| Compound | Symmetry | Method | Remark | Result |
|---|---|---|---|---|
| LiScRhSb | F-43m | HLE16 | doubtful | mean electronic relative permittivity 20.70; long-wavelength refractive index (mean over directions) 4.550 |
| MgCdZn$_2$O$_4$ | Pm, monoclinic | PBEsol | doubtful: the k-mesh, or the interpolation on it, may be too coarse | mean electronic relative permittivity 5.142 |